[DFT-HSE06] cubic strontium titanate, substitutional Ag on the Ti site (AgTi) (remark: less sure for a partly filled d or f shell; the host's gap is unsure): transition level (+/-) above Ev = 0.91 eV, transition level (+/-) below Ec = 2.42 eV, double acceptor level (-/2-) above Ev = 1.45 eV, double acceptor level (-/2-) below Ec = 1.88 eV, triple acceptor level (2-/3-) above Ev = 2.07 eV, triple acceptor level (2-/3-) below Ec = 1.26 eV
[DD-r²SCAN] wurtzite aluminum nitride [P63mc, no. 186], substitutional Cr on the Al site (CrAl), total magnetic moment 3 μB for q = 0 and 4 μB for q = -1: acceptor level (0/-) above Ev = 4.05 eV, acceptor level (0/-) below Ec = 2.60 eV
[DFT-r2SCAN] zircon-type hafnium silicate, substitutional Sc on the Hf site (ScHf), total magnetic moment 1 μB for q = 0 and 0 μB for q = -1 (remark: the same atoms are lower as another defect; depends on the cell's size; this method missed its lab check): acceptor level (0/-) above Ev = 0.08 eV, acceptor level (0/-) below Ec = 5.91 eV
[G₀W₀@r²SCAN + r²SCAN relaxation energies] ferroelectric lithium niobate, substitutional Pb on the Nb site (PbNb) (remark: spin-orbit coupling matters here, and is left out; the host's gap is unsure; not converged with the cell's size; not checked against measurements): transition level (-/3-) above Ev = 3.63 eV
[DFT-HSE06] PbZrO3 (lead zirconate) [Pbam, no. 55], substitutional Mo on the Zr site (MoZr) (remark: less sure for a partly filled d or f shell; a charge may not be stable; the host's gap is unsure): donor level (+/0) above Ev = 2.44 eV, donor level (+/0) below Ec = 1.49 eV, acceptor level (0/-) above Ev = 2.62 eV, acceptor level (0/-) below Ec = 1.31 eV, transition level (-/3-) above Ev = 3.72 eV, transition level (-/3-) below Ec = 0.21 eV
[DFT-r2SCAN] alpha-alumina [R-3c, no. 167], H-Hf pair (H_{i}–Hf_{Al}), total magnetic moment 0 μB for q = 0 and 1 μB for q = -1 (remark: this method missed its lab check): acceptor level (0/-) above Ev = 6.77 eV, acceptor level (0/-) below Ec = 0.38 eV
[DFT-HSE06] zinc-blende ZnS [F-43m, no. 216], substitutional P on the S site (PS), total magnetic moment 0 μB for q = +3 and 1 μB for q = +2 (remark: it has rearranged away from the named sites; one charge is never the lowest (negative U)): triple donor level (3+/2+) above Ev = 0.10 eV, triple donor level (3+/2+) below Ec = 3.28 eV
[DD-RSH-CAM] zinc-blende boron nitride, substitutional Mn on the B site (MnB) (remark: less sure for a partly filled d or f shell; this method missed its lab check): double donor level (2+/+) above Ev = 0.46 eV, double donor level (2+/+) below Ec = 6.08 eV, donor level (+/0) above Ev = 1.62 eV, donor level (+/0) below Ec = 4.92 eV, acceptor level (0/-) above Ev = 3.02 eV, acceptor level (0/-) below Ec = 3.52 eV